Sc4As3Se in P-3m1 / DFT-r2SCAN / modulus of elasticity in shear 61 GPa / elastic modulus (E) 149 GPa
CuSc2Ti5O14 in P-1 / r2SCAN+U / volume per atom 11.8 Å^3/atom